DFT results

| Formula | Theory | Shortest Cu-Cu distance [Å] |
|---|---|---|
| Σ53 (720)[001] symmetric tilt grain boundary in fcc Cu | r²SCAN | 2.29 |